Simulation summary

1. MnCrTe2I (space group No. 62): r2SCAN theoretical bandgap energy 0.28 eV
2. beta-As2Te3: HSE06 theoretical bandgap energy 0.52 eV; vs experiment: As2Te3 (monoclinic, C2/m): band gap = 1.0 eV (0 K)
3. CaC2 (space group I4/mmm): HSE06 theoretical bandgap energy 2.61 eV
4. GdHO (space group F-43m): PBE theoretical bandgap energy 2.60 eV
5. BaSO4 (space group No. 139): HSE06 theoretical bandgap energy 5.45 eV
6. RbMn2AlO6 (space group No. 8): HSE06 theoretical bandgap energy 4.17 eV
7. HfCrSi (space group No. 62): PBE theoretical bandgap energy 0.00 eV
8. K2BiScTe4 (space group P2/m): HSE06 with spin-orbit coupling theoretical bandgap energy 1.37 eV
9. RbNiFeF6 (space group No. 47): r2SCAN+U theoretical bandgap energy 2.93 eV
10. DyAsTe (space group Pnma): HSE06 (remark: 4f levels left out) theoretical bandgap energy 0.51 eV
11. BaF2 (space group No. 189): HSE06 theoretical bandgap energy 8.40 eV; vs experiment: BaF2 (cubic fluorite, Fm-3m): band gap = 11.0 eV
12. CsCl-type CsI (space group Pm-3m): HSE06 theoretical bandgap energy 4.71 eV; vs experiment: band gap = 6.4 eV (host lattice of activated phosphor)
13. (C4H6O4)(Br2) (space group No. 2): r2SCAN+D4 theoretical bandgap energy 2.72 eV
14. tetragonal SrC2 (space group I4/mmm): HSE06 theoretical bandgap energy 2.95 eV
15. CoAuS2 (space group No. 166): PBE theoretical bandgap energy 0.29 eV
16. Mg3Hf2Nb2S8 (space group No. 8): HSE06 theoretical bandgap energy 0.65 eV